Computed values

According to r2SCAN with spin-orbit coupling, by independent particles and with the shift to HSE06's gap, where absorption reaches 1 per μm, Al2GaTc3Si3 (Pmmn, no. 59) (gap: HSE06, wavelength: 1550, thickness: 500) (remark: by direct transitions alone, 0.54 eV above the indirect gap) has a photon energy at which absorption reaches 1 per μm with spin-orbit coupling of 1.83 eV. According to r2SCAN with spin-orbit coupling, by independent particles and with the shift to HSE06's gap, where absorption reaches 1 per μm, bismuth pyrotitanate (I-42d, no. 122) (gap: HSE06, wavelength: 589, thickness: 500) has a photon energy at which absorption reaches 1 per μm with spin-orbit coupling of 3.60 eV.